Simulation summary

compound  case  method  remark  harmonic wavenumber of the band's lowest mode [cm-1]  harmonic wavenumber of the band's highest mode [cm-1]  harmonic wavenumber (as seen by a field normal to the surface) [cm-1]  harmonic wavenumber (as seen by a field parallel to the surface) [cm-1]
hydroxylated α-cristobalite SiO$_{2}$(101) (single silanols, 4.9 OH/nm²)  band of the Si-O stretch of OH bonded to Si (mixed with the motion of the slab's own bonds; 2 modes per cell) at the reacting site before the step O-HfI3* + NH3 → O-HfI2(NH2)* + HI (earlier: HfI4 binds at O-H and loses I as HI), 1.6 nm² cell  r²SCAN+rVV10  such values missed their lab check in r2SCAN+rVV10  958  987  959  976